Simulation summary

When ZnYAlSeTe3 (P1) is calculated with MACE-MPA-0 (machine-learned potential), the shear modulus (Hill average) is 13.27 GPa, the Young's modulus (Hill average) is 35.54 GPa, the Poisson's ratio (Hill average) is 0.339, the longitudinal speed of sound in a polycrystal is 3.354 km/s, the transverse speed of sound in a polycrystal is 1.655 km/s and the elastic Debye temperature is 175.2 K. When GaAl$_{4}$N$_{2}$P$_{3}$ (I$\bar{4}$m2) (+0.5% uniaxial strain along [001]) is calculated with HSE, the volume is 15.7 Å³/atom. We ran HSE on Mg2CuScS4 (I-42m) and found that its mean electron mass is 0.89 m_e. When CoPt$_{7}$ (Fm$\bar{3}$m) is calculated with HISS (remark: doubtful), the lowest optical phonon at the zone centre (negative if imaginary) is 85.98 cm⁻¹. When Fe13Ga3 (Amm2) (at 5 GPa) is calculated with PET-OMat-S (machine-learned potential), the volume is 11.5 Å³/atom. We ran GGA-PBEsol on ZnHfO$_{3}$ (R$\bar{3}$c) and found that its computed smallest direct gap is 3.507 eV. We ran PBEsol+DMFT on In3Ag2Co2Sb3 (P3m1) (-2.4% uniaxial strain along [1-100]) and found that its largest lasting moment of a d shell in the paramagnet is 0.184 μB, its largest instantaneous moment of a d shell is 1.364 μB and its mass enhancement of the quasiparticles is 1.232. When ReSSe (R3m) is calculated with optB88-vdW, the lowest optical phonon at the zone centre (negative if imaginary) is 161.4 cm⁻¹.